Calculated properties

At the optB88-vdW level, Ta6SnAu [Pm-3] (remark: doubtful: it includes the strain energy of another functional's geometry) shows an enthalpy of mixing ΔH_mix from the Pm-3n end members Ta3Sn and Ta3Au of 32.28 meV atom⁻¹.